Calculated properties

When IrTaO₅ (P2/m) is calculated with r²SCAN+rVV10 (remark: the magnetic order is undecided), the maximum local magnetic moment is 0.22 μ_B, the saturation magnetic polarisation J_s is 0.04 T, the spin polarization ratio at the Fermi energy (absolute value) is 13 % and the energy change from FM to the most stable non-FM ordering is -0.1 meV per magnetic atom.
We ran r2SCAN on AuGaZrO₄ (C2/c) and found that its volumetric mass density is 7.35 g cm⁻³ and its atomisation energy per atom is 5.59 eV atom⁻¹.
When Bi₂NiHfO₆ (P2₁/c) is calculated with r²SCAN+U+rVV10, the volumetric mass density is 9.81 g cm⁻³ and the decomposition energy (negative if stable) is 22 meV/atom.
When Zn₂InAsN₄ (Pc) is calculated with r2SCAN, the E_f is -0.12 eV atom⁻¹.
When InAl₂TiO₆ (Pna2₁) is calculated with r²SCAN+U, the volumetric mass density is 4.84 g cm⁻³ and the decomposition energy (negative if stable) is 75 meV/atom.
When BiPd₂ZrS₆ (P-3m1) is calculated with r²SCAN+rVV10, the E_f is -0.67 eV atom⁻¹.
When FeSc₂Te₄ (C2/m) is calculated with r²SCAN+rVV10, the E_f is -1.02 eV atom⁻¹.
When CuFeO₂ (cuprous ferrite) (Pca2₁) is calculated with r²SCAN+U, the net magnetization after relaxing the spin orientations is 0.00 T and the net magnetisation per magnetic atom with non-collinear spins allowed is 0.00 μ_B.